Computed values

## MgIr5Zn6 (Immm)
r2SCAN results
Vzz(Mg): 1.02 ×10²¹ V/m²
Mg quadrupolar asymmetry parameter ηQ: 0.46
modulus of the magnesium nuclear quadrupole coupling e²Qq/h: 4.93 MHz
highest-frequency Mg NQR line: 1.43 MHz

## C16H19BrN2O2 (P21)
r2SCAN+rVV10 results
Vzz(Br): 75.0 ×10²¹ V/m²
Br quadrupolar asymmetry parameter ηQ: 0.12
modulus of the bromine nuclear quadrupole coupling e²Qq/h: 560 MHz
highest-frequency Br NQR line: 280 MHz

## PrCo12B6 (R-3m)
r2SCAN results
Vzz(B): 0.68 ×10²¹ V/m²
B quadrupolar asymmetry parameter ηQ: 0.61
modulus of the boron nuclear quadrupole coupling e²Qq/h: 0.670 MHz
highest-frequency B NQR line: 0.356 MHz

## MgMnF6 (R-3)
r2SCAN+U results
Vzz(Mg): -0.137 ×10²¹ V/m²
Mg quadrupolar asymmetry parameter ηQ: 0.00
modulus of the magnesium nuclear quadrupole coupling e²Qq/h: 0.658 MHz
highest-frequency Mg NQR line: 0.197 MHz
Vzz(Mn): -0.173 ×10²¹ V/m²
Mn quadrupolar asymmetry parameter ηQ: 0.00

## Cs2TlBi (P21/m)
r2SCAN+rVV10 results
Vzz(Tl): 68.4 ×10²¹ V/m²
Tl quadrupolar asymmetry parameter ηQ: 0.24
Vzz(Bi): 20.3 ×10²¹ V/m²
Bi quadrupolar asymmetry parameter ηQ: 0.46
modulus of the bismuth nuclear quadrupole coupling e²Qq/h: 208 MHz
highest-frequency Bi NQR line: 34.0 MHz

## TiCu3Zn9 (C2/m)
r2SCAN results
Vzz(Ti): 0.72 ×10²¹ V/m²
Ti quadrupolar asymmetry parameter ηQ: 0.82
modulus of the titanium nuclear quadrupole coupling e²Qq/h: 4.33 MHz
highest-frequency Ti NQR line: 0.861 MHz

## FeRhAs (P21/m)
r2SCAN results
Vzz(Fe): -3.43 ×10²¹ V/m²
Fe quadrupolar asymmetry parameter ηQ: 0.82
Vzz(Rh): -2.20 ×10²¹ V/m²
Rh quadrupolar asymmetry parameter ηQ: 0.42
Vzz(As): -5.88 ×10²¹ V/m²
As quadrupolar asymmetry parameter ηQ: 0.28

## Ca2YMgTe4 (P2/m)
r2SCAN+rVV10 results
Vzz(Y): 0.77 ×10²¹ V/m²
Y quadrupolar asymmetry parameter ηQ: 0.86
Vzz(Mg): 0.24 ×10²¹ V/m²
Mg quadrupolar asymmetry parameter ηQ: 0.45
modulus of the magnesium nuclear quadrupole coupling e²Qq/h: 1.17 MHz
highest-frequency Mg NQR line: 0.339 MHz

## Ni3Te2 (C2/m)
r2SCAN+rVV10 results
Vzz(Te): -4.60 ×10²¹ V/m²
Te quadrupolar asymmetry parameter ηQ: 0.17

## AgZn (Cmcm)
r2SCAN results
Vzz(Ag): -3.38 ×10²¹ V/m²
Ag quadrupolar asymmetry parameter ηQ: 0.15
Vzz(Zn): 3.13 ×10²¹ V/m²
Zn quadrupolar asymmetry parameter ηQ: 0.18
modulus of the zinc nuclear quadrupole coupling e²Qq/h: 9.25 MHz
highest-frequency Zn NQR line: 2.76 MHz

## Ba2Zn3In (Fmmm)
r2SCAN results
Vzz(In): 4.34 ×10²¹ V/m²
In quadrupolar asymmetry parameter ηQ: 0.44
modulus of the indium nuclear quadrupole coupling e²Qq/h: 81.0 MHz
highest-frequency In NQR line: 13.3 MHz

## Tl2Np2O7 (C2/m)
r2SCAN+U results
Vzz(Tl): -5.41 ×10²¹ V/m²
Tl quadrupolar asymmetry parameter ηQ: 0.84

## NiPt5 (P-62m)
r2SCAN results
Vzz(Ni): 2.95 ×10²¹ V/m²
Ni quadrupolar asymmetry parameter ηQ: 0.00
modulus of the nickel nuclear quadrupole coupling e²Qq/h: 11.6 MHz
highest-frequency Ni NQR line: 5.78 MHz

## Ce2H2ICl3 (P3m1)
r2SCAN+rVV10 results
Vzz(I): 8.27 ×10²¹ V/m²
I quadrupolar asymmetry parameter ηQ: 0.08
modulus of the iodine nuclear quadrupole coupling e²Qq/h: 138 MHz
highest-frequency I NQR line: 41.2 MHz

## La4NiAl (P21/m)
r2SCAN results
Vzz(Ni): 5.60 ×10²¹ V/m²
Ni quadrupolar asymmetry parameter ηQ: 0.18
modulus of the nickel nuclear quadrupole coupling e²Qq/h: 21.9 MHz
highest-frequency Ni NQR line: 11.0 MHz
Vzz(Al): -0.54 ×10²¹ V/m²
Al quadrupolar asymmetry parameter ηQ: 0.14

## Li2NpSnCl8 (P-1)
r2SCAN+U results
Vzz(Li): 0.075 ×10²¹ V/m²
Li quadrupolar asymmetry parameter ηQ: 0.21
modulus of the lithium nuclear quadrupole coupling e²Qq/h: 0.073 MHz
highest-frequency Li NQR line: 0.037 MHz
Vzz(Sn): -9.25 ×10²¹ V/m²
Sn quadrupolar asymmetry parameter ηQ: 0.75